Relaxed structures from a DFT study of interstitial O near the interface of SiO2 on Si(001) (model 2)

They can include metastable forms and reference structures, such as a clean host or a free molecule. Learned potentials proposed many of the starting structures, and made any amorphous part.

A periodic cell (H12O169Si334), relaxed in HSE06:
515
Lattice="12.1738 12.1738 0 -12.1738 12.1738 0 0.0833 -0.0539 29.9199" pbc="T T T"
H -0.079 8.158 0.073
H -0.081 20.332 0.072
Si -3.129 6.943 0.232
Si -3.131 19.114 0.231
Si -5.143 10.743 0.555
Si 7.031 10.746 0.551
Si 4.104 5.247 0.684
O -4.343 7.922 0.694
O 7.831 7.925 0.687
Si 4.099 17.422 0.682
Si -11.25 12.581 0.847
Si 0.929 12.579 0.839
O -3.579 5.568 0.952
O -3.585 17.744 0.958
Si -2.124 3.009 1.116
O 3.881 6.795 1.087
Si -1.034 7.748 1.114
Si -2.125 15.182 1.114
O 3.873 18.969 1.084
Si -1.035 19.92 1.113
Si 0.009 4.098 1.24
O -10.137 11.427 1.17
O 2.039 11.425 1.17
H -8.649 13.396 1.157
H 3.522 13.397 1.164
Si -7.263 13.925 1.24
Si 4.908 13.927 1.244
Si 0.008 16.271 1.239
Si -1.266 11.639 1.286
Si 10.906 11.638 1.291
O 2.979 9.096 1.906
O 2.977 21.27 1.904
Si -4.869 8.842 1.962
Si 7.306 8.843 1.957
Si -6.026 12.22 2.227
Si 6.149 12.221 2.226
Si 1.121 2.337 2.315
Si -3.446 4.59 2.256
Si 1.123 14.51 2.309
Si -3.447 16.761 2.257
Si 3.536 7.649 2.432
Si -7.438 15.926 2.381
Si 4.734 15.93 2.381
Si 3.534 19.823 2.431
Si -0.136 6.066 2.485
Si -1.189 9.649 2.486
Si -9.667 10.559 2.47
Si 2.508 10.559 2.471
Si -2.259 13.321 2.5
Si 9.915 13.322 2.503
Si -0.136 18.239 2.484
Si -1.189 21.82 2.486
Si -6.595 8.002 3.522
Si 5.582 8.004 3.522
Si -3.152 9.188 3.636
Si 9.021 9.186 3.635
Si -7.824 11.491 3.622
Si 4.351 11.493 3.623
Si -4.25 12.832 3.65
Si -5.443 16.44 3.551
Si 6.73 16.444 3.55
Si 2.951 3 3.686
Si 1.785 6.673 3.713
Si 7.924 12.832 3.651
Si 2.951 15.177 3.685
Si 1.785 18.847 3.714
Si -1.911 5.458 3.841
Si 0.629 10.218 3.84
Si -1.91 17.63 3.841
Si 0.629 22.389 3.841
Si -0.535 1.813 3.89
Si -0.534 13.988 3.885
Si -6.053 6.124 4.906
Si 6.121 6.122 4.904
Si -7.245 9.711 5.026
Si 4.931 9.714 5.027
Si -3.693 10.993 5.029
Si 8.483 10.991 5.028
Si -8.503 13.332 4.978
Si 3.672 13.336 4.978
Si -4.874 14.646 5.002
Si 7.299 14.649 5.001
Si 2.381 4.832 5.053
Si -2.548 7.351 5.056
Si 0.037 12.105 5.132
Si 2.383 17.007 5.056
Si -2.547 19.523 5.056
Si 0.04 24.275 5.134
Si -1.213 3.653 5.17
Si 1.211 8.425 5.176
Si -1.21 15.826 5.17
Si 1.213 20.596 5.178
Si 4.28 5.472 6.308
Si 4.281 17.649 6.312
Si -4.33 6.701 6.413
Si -0.685 7.885 6.437
Si -9.08 9.087 6.408
Si 3.093 9.092 6.404
Si -5.481 10.354 6.41
Si 6.695 10.357 6.412
Si -1.848 11.538 6.406
Si 10.329 11.533 6.407
Si -10.287 12.73 6.418
Si 1.884 12.738 6.414
Si -6.697 13.995 6.353
Si 5.477 14.002 6.355
Si -3.07 15.203 6.433
Si 9.101 15.204 6.434
Si -4.329 18.872 6.412
Si -0.683 20.056 6.438
Si 0.609 4.266 6.49
Si 0.61 16.442 6.492
Si 3.667 7.265 7.738
Si -6.092 12.177 7.738
Si 6.086 12.184 7.739
Si -7.305 15.824 7.713
Si 4.871 15.83 7.719
Si 3.671 19.439 7.748
Si 1.241 2.39 7.767
Si -3.686 4.87 7.768
Si -0.045 6.085 7.815
Si -4.908 8.528 7.774
Si 7.268 8.526 7.769
Si -1.251 9.727 7.778
Si -9.703 10.911 7.772
Si 2.466 10.92 7.765
Si -2.442 13.364 7.765
Si 9.732 13.362 7.759
Si 1.244 14.569 7.771
Si -3.683 17.041 7.767
Si -0.04 18.259 7.821
Si -1.245 21.896 7.782
Si -0.596 1.769 9.113
Si 3.057 3.025 9.111
Si 1.82 6.711 9.111
Si -6.721 7.911 9.135
Si 5.447 7.913 9.122
Si -3.077 9.118 9.125
Si 9.099 9.113 9.121
Si 0.605 10.334 9.103
Si -7.895 11.558 9.116
Si 4.272 11.576 9.106
Si -4.264 12.746 9.102
Si 7.917 12.751 9.105
Si -0.594 13.95 9.118
Si 3.057 15.212 9.117
Si -5.5 16.412 9.117
Si 6.675 16.42 9.128
Si 1.824 18.886 9.123
Si 0.612 22.499 9.113
Si -1.866 5.455 9.152
Si -1.864 17.629 9.154
Si 2.427 4.866 10.438
Si -4.901 14.546 10.449
Si -1.238 3.59 10.452
Si 6.079 6.09 10.456
Si -2.462 7.312 10.482
Si 1.204 8.535 10.486
Si -7.314 9.75 10.491
Si 4.841 9.759 10.462
Si -3.655 10.944 10.49
Si 8.521 10.939 10.482
Si 0.014 12.131 10.505
Si -8.524 13.358 10.484
Si 3.658 13.376 10.487
Si 7.285 14.555 10.454
Si -1.235 15.771 10.462
Si 2.431 17.048 10.457
Si 6.085 18.269 10.479
Si -2.456 19.485 10.485
Si 1.217 20.705 10.507
Si 0.011 24.298 10.505
Si 0.592 4.242 11.772
Si 4.254 5.474 11.793
Si -4.272 6.724 11.846
Si -0.643 7.935 11.838
Si 3.016 9.194 11.836
Si -5.487 10.362 11.836
Si 6.665 10.374 11.798
Si -6.704 13.941 11.846
Si 5.484 13.955 11.85
Si -3.07 15.113 11.787
Si 9.112 15.122 11.801
Si 0.593 16.43 11.791
Si 4.259 17.656 11.821
Si -4.284 18.894 11.825
Si -0.639 20.108 11.849
Si -9.139 9.18 11.867
Si -1.815 11.505 11.866
Si 10.36 11.49 11.867
Si -10.328 12.722 11.873
Si 1.851 12.738 11.869
Si -3.707 16.971 13.043
Si 1.235 2.432 13.119
Si -3.677 4.813 13.072
Si -0.069 6.062 13.106
Si 3.643 7.336 13.093
Si 1.243 14.616 13.129
Si -7.3 15.807 13.133
Si -0.073 18.246 13.136
Si -4.831 8.596 13.209
Si 7.295 8.602 13.155
Si 6.028 12.117 13.245
Si -2.462 13.313 13.207
Si 9.704 13.298 13.197
Si 4.909 15.82 13.152
Si 3.667 19.508 13.151
Si -1.2 9.719 13.306
Si 2.426 10.941 13.338
Si -6.148 12.116 13.258
Si -1.212 21.881 13.323
Si -9.756 10.927 13.356
Si 1.775 6.737 14.348
Si -0.582 1.785 14.43
Si -1.909 5.41 14.443
Si 5.461 7.962 14.445
Si -1.949 17.572 14.419
Si 1.782 18.909 14.402
Si 3.067 3.025 14.473
Si -6.66 7.954 14.505
Si -0.578 13.994 14.454
Si 3.096 15.19 14.468
Si -5.468 16.407 14.473
Si 6.743 16.43 14.507
Si 9.056 9.185 14.631
Si -4.304 12.684 14.583
Si 7.863 12.683 14.58
Si -3.042 9.164 14.686
Si 0.589 10.348 14.746
Si 4.273 11.483 14.737
Si -7.911 11.488 14.75
Si 0.589 22.498 14.787
Si 2.511 4.971 15.648
Si 2.584 17.136 15.649
Si 6.235 6.171 15.71
Si -2.962 19.265 15.701
Si -1.211 3.585 15.76
Si -5.809 6.192 15.79
Si -2.772 7.105 15.836
Si -4.774 14.614 15.823
Si 7.399 14.606 15.828
Si -1.2 15.81 15.789
Si 1.146 8.347 15.945
Si 3.674 13.441 15.94
Si -8.509 13.456 15.943
Si -0.019 0.145 16
Si -0.021 12.325 15.997
Si 1.238 20.532 16.034
Si 4.871 9.546 16.099
Si -7.278 9.567 16.122
Si -3.673 10.987 16.143
Si 8.474 10.979 16.137
O -4.44 18.818 16.31
O -4.299 6.646 16.406
Si 0.598 4.476 16.927
Si 0.689 16.612 16.926
O -1.914 19.435 16.928
Si 4.177 6.027 16.974
Si 4.251 18.186 17.003
Si -0.697 7.28 17.097
Si 10.105 12.439 17.214
Si -2.064 12.458 17.228
Si 5.574 14.142 17.175
Si -6.606 14.166 17.17
Si -2.827 14.783 17.166
Si 9.347 14.755 17.162
Si 3.198 8.219 17.254
Si 1.815 13.036 17.328
Si -10.378 13.102 17.331
Si 3.28 20.387 17.305
Si -0.369 19.465 17.415
Si 6.77 9.93 17.541
Si -5.4 9.972 17.54
O -0.065 5.847 17.561
O 0.207 17.985 17.698
O -6.85 15.524 18.028
O 5.341 15.486 18.06
H 2.184 11.88 18.181
H -10.007 11.98 18.227
O -6.148 13.036 18.233
O 6.032 12.99 18.216
Si 1.477 3.02 18.497
O -0.85 8.068 18.497
Si 1.505 15.118 18.482
O -3.042 3.331 18.63
O -3.071 15.533 18.627
Si 4.286 4.419 18.654
Si 4.293 16.555 18.672
O 2.99 8.503 18.862
O -0.53 20.116 18.878
O 3.015 20.643 18.913
O 2.913 3.625 18.998
O 10.184 10.096 19.015
Si -6.134 11.627 19.007
Si 6.017 11.588 19.002
O 2.925 15.747 19.003
O -2.219 10.176 19.153
Si 10.566 11.629 19.349
O -3.328 7.88 19.449
Si -4.882 8.411 19.359
Si 7.395 8.401 19.377
Si -1.662 11.674 19.39
O -5.903 7.137 19.496
O 6.369 7.13 19.512
Si -1.906 8.654 19.541
O -3.216 20.077 19.507
O -7.615 11.396 19.627
O 4.527 11.38 19.611
Si -1.771 20.806 19.636
O 0.529 2.958 19.806
O 0.505 15.102 19.756
O -0.06 23.942 19.849
O -0.097 11.728 19.851
O 4.912 4.972 20.035
O 4.892 17.111 20.065
O -5.084 11.712 20.24
Si 8.934 15.331 20.231
Si -3.261 15.387 20.232
O 7.048 11.672 20.251
Si 2.961 8.32 20.472
O 7.949 14.088 20.504
O -4.262 14.162 20.528
Si 2.971 20.489 20.529
Si 5.438 6.379 20.623
H -5.123 9.23 20.568
H 7.136 9.234 20.571
O 9.645 12.097 20.598
O -2.511 12.249 20.643
Si 5.405 18.528 20.641
O -9.805 12.197 20.825
O 2.338 12.217 20.799
O -1.819 2.823 20.913
O 4.134 7.297 20.946
O 1.482 7.868 20.943
O -1.833 15.072 20.906
O -3.889 4.443 20.976
O -1.147 8.671 20.954
Si -8.478 11.273 20.981
Si 3.654 11.274 20.96
Si -4.035 12.644 21.025
Si 8.15 12.567 21.004
O -3.906 16.676 20.976
O 4.102 19.422 21.015
O 1.486 20.115 21.035
O -1.172 20.957 21.125
Si -0.241 2.76 21.2
O -8.863 9.733 21.202
O 3.228 9.74 21.173
Si -11.382 12.129 21.188
Si 0.763 12.14 21.174
Si -0.253 14.958 21.164
Si 0.06 7.912 21.717
O 0.236 1.34 21.797
O -0.456 6.39 21.828
O 0.198 13.529 21.766
Si 0.061 20.146 21.808
O -5.822 5.968 21.904
O -5.846 18.161 21.926
O -0.461 18.621 21.86
O -7.59 11.712 22.247
O 4.544 11.698 22.23
O 0.132 16.084 22.235
O 0.099 3.871 22.299
O 0.643 11.021 22.302
Si 7.37 16.932 22.289
Si -4.81 16.964 22.302
O 0.651 23.168 22.301
H 7.993 12.438 22.454
H -4.219 12.497 22.47
O -5.566 15.596 22.75
O 6.6 15.572 22.735
Si -0.17 5.3 22.968
Si -0.16 17.487 22.952
O 0.159 8.653 23.161
O 0.185 20.842 23.274
O -3.911 5.199 23.571
Si 0.065 10.222 23.559
O -3.906 17.394 23.581
Si 0.071 22.427 23.597
O 1.149 5.784 23.738
O 4.989 13.732 23.737
O -7.176 13.751 23.744
O 1.157 17.953 23.737
O -1.452 10.733 23.807
O 10.728 10.773 23.818
Si -7.542 12.188 23.781
Si 4.612 12.171 23.766
O -1.361 5.313 24.041
O -1.348 17.459 24.028
Si -6.044 14.828 24.092
Si 6.12 14.812 24.082
O 3.168 11.92 24.445
O -8.988 11.941 24.456
Si -2.749 4.795 24.63
O -6.43 11.403 24.633
O 5.731 11.383 24.607
Si -2.74 16.963 24.625
O -2.614 3.186 24.771
O -3.951 10.619 24.797
O 8.22 10.635 24.795
O -4.831 14.047 24.841
O 7.339 14.046 24.836
O -2.613 15.352 24.753
O 0.984 10.505 24.866
O 0.979 22.76 24.898
O 3.229 5.22 25.036
O 5.597 6.358 24.963
O -5.849 8.878 24.971
O 6.338 8.873 24.97
Si -2.436 11.091 25.038
Si 9.735 11.106 25.047
O 3.234 17.398 25.034
O 5.609 18.527 24.959
O -6.69 15.925 25.071
O 5.475 15.917 25.054
Si 1.646 5.406 25.211
O -2.511 12.708 25.226
O 9.658 12.719 25.249
Si 1.651 17.575 25.209
Si -5.434 10.386 25.367
Si 6.737 10.387 25.357
Si 4.739 5.098 25.503
Si -9.767 11.025 25.524
Si 2.395 10.988 25.503
Si -3.329 14.089 25.453
Si 8.835 14.097 25.464
Si 4.745 17.269 25.495
O 0.964 3.987 25.636
O 0.981 16.15 25.633
Si -6.139 7.599 25.892
Si 6.044 7.597 25.894
O -8.873 9.735 25.911
O 3.309 9.716 25.904
O -2.997 5.478 26.079
O -2.979 17.635 26.083
O 1.273 6.623 26.215
O -1.85 10.192 26.243
O 10.318 10.196 26.245
O 1.273 18.789 26.215
O 2.905 14.623 26.59
O -9.268 14.654 26.562
O -4.808 19.404 26.743
Si 1.373 2.921 26.791
O -4.822 7.243 26.755
Si 1.375 15.087 26.794
O 0.45 1.567 26.853
O -7.345 7.903 26.919
O 4.85 7.909 26.935
O -10.001 11.796 26.921
O 2.142 11.764 26.893
O 0.447 13.736 26.852
O -5.504 10.539 26.995
O 6.66 10.549 26.985
O -3.391 14.386 27.037
O 8.758 14.395 27.046
O 4.74 5.151 27.118
O 4.745 17.318 27.11
H -8.561 14.803 27.194
H 3.619 14.823 27.201
Si -3.912 6.026 27.295
Si -8.452 9 27.297
Si 3.73 8.997 27.299
Si -3.905 18.187 27.29
O -0.151 8.509 27.518
O -0.156 20.681 27.511
Si 1.091 7.434 27.604
Si -1.04 9.88 27.592
Si 1.087 19.606 27.601
Si -1.036 22.057 27.588
Si -11.265 12.417 27.701
Si 0.903 12.407 27.694
O -4.873 16.972 27.774
O 7.302 16.981 27.782
O 2.427 8.294 27.941
O -0.162 11.211 27.879
O 2.419 20.471 27.939
O -0.147 23.382 27.868
O -6.755 15.08 28.099
O 5.426 15.084 28.102
O 1.148 3.702 28.17
O 1.141 15.875 28.168
Si -6.408 16.67 28.161
Si 5.768 16.674 28.162
O -7.745 10.032 28.338
O 4.424 10.042 28.335
O -6.683 12.454 28.29
O 5.489 12.46 28.29
Si -6.34 10.858 28.374
Si 5.831 10.864 28.368
O -3.043 6.59 28.544
O -2.885 12.328 28.532
O 9.293 12.334 28.532
O -3.043 18.751 28.545
Si -3.302 13.89 28.554
Si 8.866 13.893 28.561
O 0.916 6.286 28.75
O 0.912 18.459 28.749
O -2.165 9.792 28.777
O -2.157 21.972 28.778
Si -6.321 13.836 29.056
Si 5.851 13.838 29.061
O -10.916 12.922 29.201
O 1.272 12.91 29.191
Si 1.3 4.797 29.322
O -4.729 13.981 29.298
O 7.443 13.975 29.314
Si 1.296 16.97 29.32
O -2.322 2.656 29.429
O -2.319 14.826 29.427
Si -2.778 11.091 29.607
Si 9.399 11.095 29.607
O -6.699 17.289 29.615
O 5.469 17.295 29.613
O 2.862 4.735 29.795
O 2.859 16.907 29.791
